DFT results

Compound & Symmetry & Case & Functional & Remark & Result \\
\hline
AgAlS2 & P3m1, no. 156 & Sb incorporated on the Ag sublattice, 1 out of 9 & r2SCAN+rVV10 & - & total magnetic moment per cell 2 μ_B; highest spin moment of any atom 0.396 μ_B \\
Al7PSb6 & I-4m2, no. 119 & Zn incorporated on the Al sublattice (site 1 of 4), 1 out of 14 & PBEsol+D3 & doubtful & total magnetic moment per cell 0.247 μ_B; highest spin moment of any atom 0.027 μ_B \\
Rb2PdSSe & Imm2, no. 44 & neutral Pd vacancy, 35-atom supercell & PBEsol & - & total magnetic moment per cell 0.000 μ_B; highest spin moment of any atom 0.272 μ_B \\
ZrTeS4 & - & Nb substituting for Te in a sheet, 1 in 6 & HSE06 & - & total magnetic moment per cell 1 μ_B; highest spin moment of any atom 0.671 μ_B \\
TaWMo3N5 & P3m1, no. 156 & Mn incorporated on the W sublattice, 1 out of 4 & HSE06 & doubtful & total magnetic moment per cell 3.487 μ_B \\
c-Zr3N4 & I-43d, no. 220 & Co incorporated on the Zr sublattice, 1 out of 12 & PBEsol+SOC & doubtful: the moment doesn't fit the electron count, so bands are partly filled on this k-mesh & total magnetic moment per cell 0.620 μ_B; highest spin moment of any atom 0.422 μ_B; maximum magnitude of the site-projected orbital moment 0.020 μ_B \\
InGa4Al3Se8 & P3m1 & Ge substituting for Al (site 1 of 3), 1 in 12 & r2SCAN+D3(BJ) & doubtful: the moment doesn't fit the electron count, so bands are partly filled on this k-mesh & total magnetic moment per cell 0.556 μ_B; highest spin moment of any atom 0.119 μ_B \\
K2P3 & Fmmm, no. 69 & neutral native P interstitial, 30-atom supercell & SCAN+rVV10 & - & total magnetic moment per cell 0.996 μ_B; highest spin moment of any atom 0.121 μ_B \\
Sn6SiO8 & F-43m, no. 216 & Fe incorporated on the Si sublattice, 1 out of 4 & PBEsol & doubtful: the moment doesn't fit the electron count, so bands are partly filled on this k-mesh & total magnetic moment per cell 4.188 μ_B; highest spin moment of any atom 3.587 μ_B \\
UOF4 & R3m & S substituting for F (site 3 of 3), 1 in 24 & LDA+U & - & total magnetic moment per cell 1 μ_B; highest spin moment of any atom 0.632 μ_B \\
Ni2SiO4 & Fd-3m & Au substituting for Ni, 1 in 16 & PBEsol & doubtful: the cell isn't fully relaxed & total magnetic moment per cell 29 μ_B; highest spin moment of any atom 1.576 μ_B \\
zinc-blende AlP & F-43m, no. 216 & Pd incorporated on the Al sublattice, 1 out of 27 & r2SCAN+D3(BJ)-ATM & doubtful: the moment doesn't fit the electron count, so bands are partly filled on this k-mesh & total magnetic moment per cell 1.25 μ_B; highest spin moment of any atom 0.316 μ_B \\